With WC, we obtain for monoclinic CdZn5Te5Se (#8) (remark: doubtful: it includes the strain energy of another functional's geometry) an energy relative to the composition-weighted average of Cd6Te5Se and Zn6Te5Se in their Cm forms of 11.19 meV/atom.
With BLYP, we obtain for monoclinic Cd4Zn2Te5Se (#8) (remark: doubtful: it includes the strain energy of another functional's geometry) an energy relative to the composition-weighted average of Cd6Te5Se and Zn6Te5Se in their Cm forms of 7.777 meV/atom.